DFT results

| Compound | Symmetry | Method | Result |
|---|---|---|---|
| tetragonal Al2TaSc | No. 123 | r2SCAN meta-GGA | field gradient Vzz (Sc) -0.32 ×10²¹ V/m²; field gradient's asymmetry (Sc) 0.00; quadrupole coupling size (Sc) 1.72 MHz; highest NQR line (Sc) 0.369 MHz; field gradient Vzz (Ta) 14.8 ×10²¹ V/m²; field gradient's asymmetry (Ta) 0.00 |
| tetragonal AlRu5Sc4 | No. 123 | r2SCAN meta-GGA | colour CIELAB (L*) 68; colour CIELAB (a*) -1; colour CIELAB (b*) -5; colour CIELAB (C*) 5 |
| orthorhombic Ga7Ag5Sr | No. 44 | r2SCAN meta-GGA | absorption of a small sphere in water (400 to 700 nm) 11 μm²/μm³; absorption of a small sphere in water (700 to 1350 nm) 2.7 μm²/μm³ |
| tetragonal ZnIrNi6 | No. 123 | r2SCAN meta-GGA | mean interband ε2 from 800 to 2500 nm 56 |